Calculations on gaseous CoF2⁻ (triplet, anion of: cobalt difluoride) with ωB97X-D3(BJ) yield a zero-point vibrational energy of 0.087 eV. Calculations on gaseous GeO2⁻ (doublet, anion of: germanium dioxide) with ωB97X-D3(BJ) yield a zero-point vibrational energy of 0.120 eV. Calculations on gaseous InCl2(NSi2H6)⁺ (doublet, cation of: dichloro(disilylamido)indium) with ωB97X-D3(BJ) (remark: the ion is at best metastable) yield a zero-point vibrational energy of 1.579 eV. Calculations on gaseous IrF2Cl2 (name: dichlorodifluoroiridium) with ωB97X-D3(BJ) yield a zero-point vibrational energy of 0.194 eV, a harmonic frequency of the softest vibrational mode of 50 1/cm and a max. harmonic vib. freq. of 707 1/cm. Calculations on gaseous RuH4 (name: ruthenium tetrahydride) with ωB97X-D3(BJ) yield a zero-point vibrational energy of 0.793 eV, a harmonic frequency of the softest vibrational mode of 566 1/cm and a max. harmonic vib. freq. of 2420 1/cm. With ωB97X-D3(BJ), we obtain for gaseous Mo(NtBu)(NH2)2⁺ (doublet, cation of: diamido(tert-butylimido)molybdenum) a zero-point vibrational energy of 4.862 eV. With ωB97X-D3(BJ), we obtain for gaseous SiCl2(OH2)⁺ (doublet, cation of: aquadichlorosilicon) a zero-point vibrational energy of 0.778 eV, a harmonic frequency of the softest vibrational mode of 105 1/cm and a max. harmonic vib. freq. of 3796 1/cm. With ωB97X-D3(BJ), we obtain for gaseous WF5(SH)⁻ (doublet, anion of: pentafluoro(sulfanyl)tungsten) a zero-point vibrational energy of 0.548 eV, a harmonic frequency of the softest vibrational mode of 112 1/cm and a max. harmonic vib. freq. of 2729 1/cm. Calculations on gaseous Sn(nBu)Cl3⁻ (doublet, anion of: butyltrichlorotin) with ωB97X-D3(BJ) yield a zero-point vibrational energy of 3.407 eV. Calculations on gaseous IrOI2⁻ (triplet, anion of: diiodooxoiridium) with ωB97X-D3(BJ) yield a zero-point vibrational energy of 0.098 eV. Calculations on gaseous CH2F2⁺ (doublet, cation of: difluoromethane) with ωB97X-D3(BJ) yield a zero-point vibrational energy of 0.731 eV, a harmonic frequency of the softest vibrational mode of 599 1/cm and a max. harmonic vib. freq. of 2515 1/cm. With ωB97X-D3(BJ), we obtain for gaseous Cr(PF3)2 (name: bis(trifluorophosphine)chromium) a zero-point vibrational energy of 0.550 eV. With ωB97X-D3(BJ), we obtain for gaseous Rh(CO)(NH3)⁺ (triplet, cation of: ammine(carbonyl)rhodium) (remark: a ground state's spin is unsure) a zero-point vibrational energy of 1.285 eV, a harmonic frequency of the softest vibrational mode of 105 1/cm and a max. harmonic vib. freq. of 3568 1/cm. With ωB97X-D3(BJ), we obtain for gaseous Pd(allyl)H (name: (allyl)hydridopalladium) a zero-point vibrational energy of 2.117 eV. With ωB97X-D3(BJ), we obtain for gaseous Hmmp⁺ (doublet, cation of: 1-methoxy-2-methyl-2-propanol) a zero-point vibrational energy of 4.580 eV. With ωB97X-D3(BJ), we obtain for gaseous TiEtCl⁺ (doublet, cation of: chloro(ethyl)titanium) a zero-point vibrational energy of 1.759 eV.